Relaxed structures from a DFT study of Pt on Ge's site at the Lomer edge dislocation in Ge (Fd-3m)

They can include metastable forms and reference structures, such as a clean host or a free molecule. Learned potentials proposed many of the starting structures, and made any amorphous part.

The defect in the dipole's cell (Ge559Pt, charge -2), relaxed in r2SCAN:
560
Lattice="19.962 -20.1924 -2.0262 19.9653 20.1924 1.9898 0 0 16.0607" pbc="T T T"
Ge 20.044 -18.033 -0.018
Ge 22.15 -16.589 -0.021
Ge 18.166 -16.547 -0.018
Ge 20.49 -12.266 -0.019
Ge 24.503 -12.27 -0.023
Ge 16.587 -12.205 -0.015
Ge 12.657 -12.082 -0.012
Ge 10.638 -10.764 -0.01
Ge 14.662 -10.757 -0.014
Ge 18.561 -10.785 -0.016
Ge 22.502 -10.818 -0.021
Ge 26.574 -10.848 -0.027
Ge 8.647 -6.774 -0.008
Ge 12.649 -6.764 -0.011
Ge 16.539 -6.58 -0.004
Ge 20.409 -6.478 -0.015
Ge 24.442 -6.453 -0.025
Ge 28.575 -6.329 -0.035
Ge 32.656 -6.306 -0.034
Ge 10.646 -5.474 -0.009
Ge 6.783 -5.265 -0.008
Ge 14.515 -5.254 -0.011
Ge 18.382 -5.022 -0.005
Ge 22.354 -5.025 -0.016
Ge 26.431 -4.979 -0.033
Ge 34.814 -4.954 -0.033
Ge 30.612 -4.777 -0.031
Ge 9.403 -1.308 -0.009
Ge 11.898 -1.305 -0.01
Ge 5.636 -0.821 -0.004
Ge 15.672 -0.806 -0.014
Ge 1.603 -0.745 -0.002
Ge 19.715 -0.731 -0.021
Ge 23.719 -0.72 0.016
Ge 37.49 -0.69 -0.037
Ge 27.816 -0.56 -0.021
Ge 33.383 -0.551 -0.032
Ge 19.681 -19.442 1.989
Ge 22.333 -15.154 1.987
Ge 18.353 -15.128 1.99
Ge 20.392 -13.695 1.988
Ge 24.426 -13.737 1.984
Ge 16.515 -13.578 1.993
Ge 10.644 -9.426 1.997
Ge 14.668 -9.414 1.994
Ge 18.566 -9.388 1.992
Ge 22.507 -9.363 1.986
Ge 26.578 -9.345 1.981
Ge 30.613 -9.342 1.978
Ge 8.626 -8.107 2
Ge 12.657 -8.098 1.996
Ge 16.595 -7.966 1.995
Ge 20.498 -7.91 1.991
Ge 24.512 -7.917 1.984
Ge 28.596 -7.836 1.979
Ge 10.651 -4.17 1.998
Ge 6.873 -3.901 2
Ge 14.435 -3.89 1.997
Ge 18.211 -3.587 2.012
Ge 22.207 -3.582 1.987
Ge 26.312 -3.539 1.972
Ge 34.948 -3.491 1.975
Ge 30.61 -3.242 1.974
Ge 8.877 -2.597 1.998
Ge 12.424 -2.595 1.998
Ge 5.191 -2.219 2.003
Ge 16.113 -2.202 1.996
Ge 20.114 -2.102 2
Ge 24.164 -2.137 2.01
Ge 37.146 -2.109 1.971
Ge 28.254 -1.981 1.981
Ge 32.976 -1.97 1.975
Ge 8.275 1.974 2.002
Ge 13.012 1.979 1.994
Ge 4.104 2.114 2.006
Ge 17.172 2.14 1.992
Ge 25.13 2.193 2.006
Ge 36.058 2.224 1.974
Ge 28.824 2.596 1.983
Ge 32.375 2.605 1.977
Ge 10.644 3.242 1.997
Ge 6.302 3.496 2.002
Ge 14.976 3.508 1.992
Ge 19.077 3.638 1.981
Ge 23.019 3.57 2.032
Ge 26.807 3.884 1.989
Ge 34.379 3.909 1.975
Ge 30.597 4.173 1.98
Ge 8.622 7.826 1.999
Ge 12.667 7.827 1.995
Ge 16.731 7.935 1.989
Ge 20.751 7.919 1.992
Ge 24.655 7.97 1.987
Ge 28.59 8.101 1.982
Ge 10.649 9.333 1.996
Ge 14.671 9.359 1.992
Ge 18.743 9.372 1.99
Ge 22.684 9.394 1.986
Ge 26.581 9.418 1.983
Ge 24.736 13.583 1.984
Ge 16.824 13.743 1.992
Ge 20.857 13.7 1.988
Ge 22.897 15.134 1.986
Ge 18.917 15.16 1.989
Ge 21.091 2.094 2.127
Ge 20.045 -18.034 3.997
Ge 22.15 -16.589 3.994
Ge 18.166 -16.547 3.997
Ge 20.491 -12.266 3.997
Ge 24.503 -12.269 3.992
Ge 16.587 -12.205 4.001
Ge 12.657 -12.082 4.002
Ge 10.638 -10.764 4.005
Ge 14.662 -10.757 4.001
Ge 18.561 -10.786 3.999
Ge 22.502 -10.817 3.994
Ge 26.574 -10.847 3.99
Ge 8.646 -6.774 4.007
Ge 12.648 -6.765 4.003
Ge 16.534 -6.588 4
Ge 20.414 -6.478 3.996
Ge 24.446 -6.45 3.991
Ge 28.577 -6.328 3.988
Ge 32.657 -6.305 3.984
Ge 10.645 -5.475 4.005
Ge 6.782 -5.265 4.008
Ge 14.513 -5.256 4.002
Ge 18.376 -5.037 3.997
Ge 22.358 -5.022 3.992
Ge 26.438 -4.978 3.992
Ge 34.815 -4.954 3.983
Ge 30.614 -4.773 3.987
Ge 9.403 -1.309 4.006
Ge 11.897 -1.305 4.006
Ge 5.635 -0.821 4.011
Ge 15.668 -0.802 3.999
Ge 23.702 -0.759 3.997
Ge 1.603 -0.745 4.013
Ge 37.491 -0.69 3.979
Ge 19.769 -0.619 3.991
Ge 27.839 -0.572 3.989
Ge 33.385 -0.552 3.983
Ge 7.865 0.556 4.009
Ge 13.428 0.566 4.002
Ge 3.759 0.696 4.013
Ge 17.538 0.729 3.996
Pt 21.737 0.702 3.999
Ge 25.584 0.762 3.992
Ge 35.614 0.826 3.981
Ge 29.363 1.301 3.986
Ge 31.853 1.318 3.987
Ge 10.643 4.779 4.005
Ge 6.436 4.959 4.01
Ge 14.843 4.967 4.001
Ge 22.876 5.047 3.995
Ge 18.871 5.053 3.995
Ge 26.735 5.257 3.99
Ge 34.468 5.27 3.984
Ge 30.604 5.478 3.987
Ge 8.594 6.309 4.007
Ge 12.692 6.315 4.004
Ge 16.803 6.481 4
Ge 20.835 6.485 3.997
Ge 24.717 6.595 3.992
Ge 28.599 6.767 3.989
Ge 32.602 6.777 3.985
Ge 18.747 10.825 3.998
Ge 22.69 10.792 3.993
Ge 26.586 10.76 3.991
Ge 14.675 10.856 4.001
Ge 24.663 12.211 3.992
Ge 16.747 12.276 4
Ge 20.76 12.271 3.995
Ge 12.667 12.372 4.003
Ge 19.1 16.595 3.998
Ge 23.083 16.552 3.995
Ge 21.205 18.039 3.995
Ge 21.086 2.099 5.865
Ge 19.681 -19.442 6.005
Ge 22.333 -15.154 6.002
Ge 18.353 -15.129 6.005
Ge 20.392 -13.695 6.003
Ge 24.426 -13.737 5.999
Ge 16.514 -13.578 6.009
Ge 10.644 -9.426 6.012
Ge 14.668 -9.413 6.008
Ge 18.567 -9.388 6.006
Ge 22.507 -9.364 6.002
Ge 26.578 -9.344 5.998
Ge 30.613 -9.341 5.997
Ge 8.627 -8.107 6.015
Ge 12.657 -8.099 6.01
Ge 16.595 -7.965 6.006
Ge 20.498 -7.91 6.002
Ge 24.512 -7.917 5.998
Ge 28.597 -7.834 6
Ge 10.649 -4.172 6.013
Ge 6.872 -3.902 6.016
Ge 14.434 -3.89 6.008
Ge 18.211 -3.583 5.979
Ge 22.204 -3.584 5.998
Ge 26.313 -3.536 6.01
Ge 34.95 -3.49 5.99
Ge 30.612 -3.239 5.997
Ge 8.876 -2.598 6.014
Ge 12.423 -2.597 6.013
Ge 5.192 -2.219 6.018
Ge 16.111 -2.2 6.004
Ge 20.117 -2.098 5.988
Ge 24.161 -2.139 5.98
Ge 37.147 -2.11 5.986
Ge 28.255 -1.981 5.996
Ge 32.978 -1.97 5.99
Ge 8.275 1.973 6.016
Ge 13.014 1.979 6.011
Ge 4.104 2.115 6.021
Ge 17.171 2.138 6.001
Ge 25.127 2.193 5.975
Ge 36.057 2.224 5.989
Ge 28.823 2.596 5.99
Ge 32.374 2.605 5.996
Ge 10.644 3.242 6.013
Ge 6.302 3.496 6.017
Ge 14.977 3.509 6.011
Ge 19.073 3.641 6.012
Ge 23.016 3.572 5.962
Ge 26.804 3.883 5.99
Ge 34.378 3.908 5.993
Ge 30.595 4.173 5.993
Ge 8.622 7.827 6.015
Ge 12.667 7.829 6.012
Ge 16.731 7.936 6.008
Ge 20.751 7.919 6
Ge 24.655 7.97 5.998
Ge 28.59 8.101 5.996
Ge 10.648 9.336 6.015
Ge 14.671 9.361 6.011
Ge 18.743 9.373 6.006
Ge 22.684 9.394 6
Ge 26.581 9.418 5.999
Ge 24.735 13.583 5.999
Ge 16.825 13.743 6.007
Ge 20.857 13.7 6.004
Ge 22.897 15.134 6.002
Ge 18.917 15.16 6.005
Ge 21.585 0.782 7.948
Ge 20.044 -18.033 8.012
Ge 22.15 -16.589 8.009
Ge 18.166 -16.546 8.013
Ge 20.49 -12.266 8.012
Ge 24.503 -12.27 8.007
Ge 16.587 -12.204 8.016
Ge 12.656 -12.082 8.017
Ge 14.661 -10.757 8.015
Ge 18.56 -10.785 8.013
Ge 22.502 -10.818 8.008
Ge 26.574 -10.847 8.005
Ge 8.646 -6.777 8.024
Ge 12.649 -6.765 8.018
Ge 16.539 -6.579 8.004
Ge 20.408 -6.478 8.007
Ge 24.442 -6.453 8.007
Ge 28.573 -6.325 8.013
Ge 32.656 -6.303 8.001
Ge 10.645 -5.476 8.021
Ge 6.782 -5.266 8.023
Ge 14.514 -5.254 8.016
Ge 18.383 -5.02 7.996
Ge 22.353 -5.025 8.004
Ge 26.43 -4.978 8.016
Ge 34.815 -4.953 7.998
Ge 30.611 -4.776 8.002
Ge 9.403 -1.308 8.021
Ge 11.897 -1.304 8.021
Ge 5.636 -0.821 8.026
Ge 15.67 -0.806 8.013
Ge 1.603 -0.745 8.028
Ge 19.713 -0.732 8.01
Ge 23.719 -0.718 7.972
Ge 37.49 -0.69 7.994
Ge 27.817 -0.56 7.998
Ge 33.383 -0.551 7.998
Ge 7.866 0.557 8.024
Ge 13.433 0.562 8.017
Ge 3.76 0.696 8.028
Ge 17.547 0.712 8.002
Ge 25.581 0.817 7.996
Ge 35.613 0.826 7.997
Ge 29.351 1.308 8
Ge 31.846 1.313 8
Ge 10.646 4.779 8.021
Ge 6.436 4.96 8.025
Ge 14.846 4.967 8.018
Ge 22.857 5.019 7.983
Ge 18.88 5.058 8.017
Ge 26.731 5.251 7.996
Ge 34.467 5.271 8.001
Ge 30.601 5.477 8
Ge 8.595 6.31 8.023
Ge 12.695 6.315 8.022
Ge 16.804 6.48 8.02
Ge 20.839 6.49 8.007
Ge 24.704 6.575 7.99
Ge 28.595 6.765 8.001
Ge 32.599 6.777 7.999
Ge 18.747 10.826 8.013
Ge 22.689 10.791 8.007
Ge 26.587 10.761 8.006
Ge 14.674 10.859 8.018
Ge 24.663 12.21 8.007
Ge 16.747 12.278 8.016
Ge 20.76 12.272 8.011
Ge 12.667 12.375 8.02
Ge 19.101 16.595 8.013
Ge 23.083 16.552 8.01
Ge 21.205 18.039 8.01
Ge 19.68 -19.442 10.02
Ge 22.333 -15.154 10.017
Ge 18.353 -15.128 10.021
Ge 20.392 -13.694 10.019
Ge 24.426 -13.737 10.014
Ge 16.514 -13.577 10.024
Ge 10.643 -9.428 10.027
Ge 14.669 -9.409 10.019
Ge 18.565 -9.387 10.02
Ge 22.505 -9.364 10.015
Ge 26.576 -9.346 10.013
Ge 30.612 -9.341 10.014
Ge 8.622 -8.115 10.03
Ge 12.657 -8.098 10.025
Ge 16.598 -7.958 10.016
Ge 20.497 -7.909 10.017
Ge 24.509 -7.919 10.014
Ge 28.596 -7.837 10.016
Ge 10.648 -4.171 10.028
Ge 6.872 -3.902 10.03
Ge 14.432 -3.891 10.025
Ge 18.192 -3.623 10.016
Ge 22.171 -3.599 10.014
Ge 26.269 -3.505 10.011
Ge 34.945 -3.49 10.006
Ge 30.599 -3.239 10.008
Ge 8.875 -2.596 10.029
Ge 12.422 -2.597 10.027
Ge 5.191 -2.219 10.033
Ge 16.113 -2.206 10.02
Ge 20.072 -2.14 10.017
Ge 24.082 -2.103 10.005
Ge 37.144 -2.109 10.002
Ge 28.231 -1.967 10.009
Ge 32.97 -1.968 10.005
Ge 8.277 1.973 10.032
Ge 13.022 1.976 10.025
Ge 4.105 2.114 10.036
Ge 17.189 2.117 10.016
Ge 21.175 2.148 9.999
Ge 25.131 2.211 10.006
Ge 36.057 2.224 10.004
Ge 28.825 2.6 10.008
Ge 32.373 2.601 10.009
Ge 10.65 3.242 10.029
Ge 6.304 3.496 10.032
Ge 14.992 3.502 10.024
Ge 19.092 3.622 10.017
Ge 23.053 3.634 10.014
Ge 26.813 3.895 10.009
Ge 34.376 3.907 10.008
Ge 30.599 4.175 10.009
Ge 8.624 7.828 10.031
Ge 12.67 7.829 10.029
Ge 16.731 7.937 10.025
Ge 20.754 7.919 10.015
Ge 24.648 7.956 10.004
Ge 28.589 8.098 10.01
Ge 10.65 9.334 10.032
Ge 14.672 9.362 10.028
Ge 18.743 9.373 10.02
Ge 22.686 9.393 10.013
Ge 26.576 9.409 10.008
Ge 30.602 9.427 10.009
Ge 24.736 13.582 10.015
Ge 16.825 13.744 10.024
Ge 20.858 13.7 10.019
Ge 22.898 15.133 10.017
Ge 18.918 15.16 10.02
Ge 20.044 -18.033 12.027
Ge 22.15 -16.589 12.024
Ge 18.166 -16.547 12.028
Ge 20.489 -12.265 12.027
Ge 24.502 -12.27 12.022
Ge 16.587 -12.202 12.03
Ge 12.659 -12.078 12.033
Ge 10.638 -10.764 12.036
Ge 18.56 -10.782 12.029
Ge 22.501 -10.817 12.024
Ge 26.572 -10.849 12.019
Ge 14.665 -10.75 12.031
Ge 8.644 -6.777 12.036
Ge 12.647 -6.765 12.033
Ge 16.53 -6.593 12.03
Ge 20.407 -6.484 12.026
Ge 24.438 -6.454 12.021
Ge 28.561 -6.318 12.019
Ge 32.651 -6.303 12.014
Ge 10.643 -5.476 12.034
Ge 6.782 -5.266 12.037
Ge 14.513 -5.255 12.032
Ge 18.372 -5.044 12.027
Ge 22.35 -5.028 12.024
Ge 26.411 -4.96 12.021
Ge 34.812 -4.954 12.013
Ge 30.605 -4.772 12.017
Ge 9.403 -1.308 12.036
Ge 11.898 -1.306 12.036
Ge 5.636 -0.821 12.041
Ge 15.669 -0.813 12.03
Ge 1.603 -0.745 12.043
Ge 19.701 -0.741 12.025
Ge 23.718 -0.704 12.025
Ge 37.489 -0.69 12.009
Ge 27.814 -0.557 12.02
Ge 33.381 -0.552 12.013
Ge 7.866 0.557 12.039
Ge 13.435 0.56 12.033
Ge 3.759 0.695 12.043
Ge 17.544 0.707 12.027
Ge 21.578 0.76 12.024
Ge 25.585 0.826 12.022
Ge 35.612 0.826 12.011
Ge 29.35 1.311 12.017
Ge 31.845 1.314 12.017
Ge 10.648 4.779 12.036
Ge 6.437 4.959 12.04
Ge 14.855 4.961 12.031
Ge 18.896 5.046 12.026
Ge 22.876 5.052 12.024
Ge 26.735 5.256 12.02
Ge 34.467 5.271 12.015
Ge 30.604 5.478 12.018
Ge 8.597 6.309 12.037
Ge 12.7 6.31 12.034
Ge 16.815 6.472 12.03
Ge 20.844 6.496 12.027
Ge 24.719 6.597 12.023
Ge 28.599 6.767 12.019
Ge 32.602 6.779 12.016
Ge 26.58 10.748 12.022
Ge 18.749 10.824 12.029
Ge 22.691 10.787 12.024
Ge 14.673 10.861 12.033
Ge 24.664 12.208 12.022
Ge 16.748 12.276 12.03
Ge 20.762 12.269 12.026
Ge 12.665 12.375 12.034
Ge 19.099 16.595 12.028
Ge 23.082 16.552 12.025
Ge 21.204 18.039 12.025
Ge 19.681 -19.442 14.035
Ge 22.332 -15.154 14.032
Ge 18.352 -15.128 14.036
Ge 20.391 -13.694 14.033
Ge 24.425 -13.737 14.03
Ge 16.514 -13.576 14.038
Ge 10.645 -9.425 14.043
Ge 14.67 -9.409 14.043
Ge 18.566 -9.387 14.039
Ge 22.505 -9.365 14.033
Ge 26.577 -9.346 14.026
Ge 30.612 -9.344 14.021
Ge 8.627 -8.107 14.045
Ge 12.658 -8.097 14.042
Ge 16.598 -7.958 14.044
Ge 20.497 -7.909 14.037
Ge 24.51 -7.919 14.03
Ge 28.597 -7.837 14.022
Ge 10.648 -4.172 14.043
Ge 6.872 -3.903 14.045
Ge 14.432 -3.892 14.041
Ge 18.192 -3.622 14.037
Ge 22.171 -3.599 14.032
Ge 26.269 -3.507 14.032
Ge 34.946 -3.491 14.021
Ge 30.6 -3.238 14.023
Ge 8.875 -2.597 14.044
Ge 12.421 -2.598 14.043
Ge 5.191 -2.219 14.048
Ge 16.112 -2.206 14.04
Ge 20.072 -2.14 14.034
Ge 24.083 -2.104 14.044
Ge 37.144 -2.109 14.016
Ge 28.231 -1.968 14.03
Ge 32.972 -1.968 14.021
Ge 8.277 1.973 14.047
Ge 13.024 1.975 14.04
Ge 17.19 2.118 14.038
Ge 21.176 2.148 14.049
Ge 25.131 2.211 14.036
Ge 36.057 2.224 14.019
Ge 28.825 2.6 14.027
Ge 32.373 2.602 14.025
Ge 10.65 3.241 14.043
Ge 6.303 3.496 14.047
Ge 14.993 3.502 14.041
Ge 19.093 3.622 14.036
Ge 23.053 3.635 14.037
Ge 26.813 3.894 14.029
Ge 34.376 3.908 14.023
Ge 30.598 4.175 14.025
Ge 8.623 7.826 14.044
Ge 12.671 7.826 14.041
Ge 16.733 7.935 14.033
Ge 20.755 7.919 14.036
Ge 24.648 7.955 14.042
Ge 28.59 8.098 14.029
Ge 10.651 9.33 14.043
Ge 14.674 9.359 14.036
Ge 18.745 9.372 14.037
Ge 22.687 9.393 14.034
Ge 26.577 9.409 14.036
Ge 24.735 13.582 14.029
Ge 16.823 13.744 14.038
Ge 20.857 13.699 14.034
Ge 22.897 15.133 14.032
Ge 18.916 15.16 14.035
Ge 4.104 2.114 14.051
Ge 13.434 0.562 16.049
Ge 25.581 0.816 16.047
Ge 35.613 0.825 16.026
Ge 29.352 1.307 16.034
Ge 31.846 1.313 16.033
Ge 10.645 4.777 16.05
Ge 14.847 4.966 16.046
Ge 18.883 5.057 16.036
Ge 26.732 5.251 16.042
Ge 34.467 5.272 16.029
Ge 30.602 5.477 16.034
Ge 12.694 6.312 16.048
Ge 16.805 6.477 16.039
Ge 20.841 6.49 16.047
Ge 28.596 6.765 16.037
Ge 32.601 6.779 16.03
Ge 18.747 10.825 16.044
Ge 22.69 10.791 16.04
Ge 26.587 10.761 16.037
Ge 14.674 10.857 16.044
Ge 24.663 12.21 16.037
Ge 16.746 12.277 16.044
Ge 20.76 12.272 16.041
Ge 12.666 12.372 16.046
Ge 19.099 16.594 16.043
Ge 23.082 16.552 16.04
Ge 21.204 18.039 16.04
Ge 7.865 0.556 16.055
Ge 3.759 0.695 16.058
Ge 17.549 0.713 16.053
Ge 21.589 0.782 16.101
Ge 6.436 4.959 16.055
Ge 22.856 5.016 16.067
Ge 8.595 6.308 16.051
Ge 24.705 6.573 16.056
